First-principles data

SiC (space group P63mc), Sc on Si's site at the Si core of the basal 30° Shockley partial, 4H polytype, Burgers vector 1/3⟨1-100⟩, line along ⟨11-20⟩, glide plane (0001), core structure: glide set, with its core atoms paired along the line, one defect per 12.3 Å of line / DFT (r2SCAN) (remark: this method missed its lab check in Si) / segregation energy to the dislocation for charge state -1, sign chosen so that positive means attraction 1.03 eV / segregation energy to the dislocation for charge state 0, sign chosen so that positive means attraction 1.47 eV
GaSb (space group F-43m), interstitial O at the Ga core of the 30° Shockley partial, Burgers vector 1/6⟨112⟩, line along ⟨110⟩, glide plane (111), core structure: glide set, with its core atoms paired along the line, one defect per 17.3 Å of line / DFT (r2SCAN) (remark: this method missed its lab check in Si) / defect–dislocation binding energy at EF = EV + 0.09 eV, positive for attraction 1.06 eV / defect–dislocation binding energy at EF = EV + 0.36 eV, positive for attraction 1.06 eV
Si (space group Fd-3m, cubic), Zn on an interstitial site at the Shockley partial with a 90° angle between Burgers vector and dislocation line, Burgers vector 1/6⟨112⟩, line along ⟨110⟩, glide plane (111), core structure: glide set, with the single-period reconstruction, one defect per 15.4 Å of line / HSE06 on r²SCAN geometries (remark: the same calculation in r2SCAN missed its lab check; the clean core has a lower form, which was corrected for) / Eb to the dislocation (Eb > 0 attractive), EF at midgap, q_core = 0, q_bulk = +1 0.88 eV / segregation energy to the dislocation for charge state +2, sign chosen so that positive means attraction 0.60 eV / segregation energy to the dislocation for charge state +1, sign chosen so that positive means attraction 0.79 eV / segregation energy to the dislocation for charge state 0, sign chosen so that positive means attraction 1.04 eV
GaAs (space group F-43m, cubic), Ni_Ga at the As core of the 30° Shockley partial dislocation, Burgers vector 1/6⟨112⟩, line along ⟨110⟩, glide plane (111), core structure: glide set, with its core atoms paired along the line, one defect per 16.0 Å of line / HSE06 on r²SCAN geometries (remark: the same calculation in r2SCAN missed its lab check in Si; includes the potential of a charged line, which depends on the cell) / segregation energy to the dislocation for charge state -1, sign chosen so that positive means attraction 0.64 eV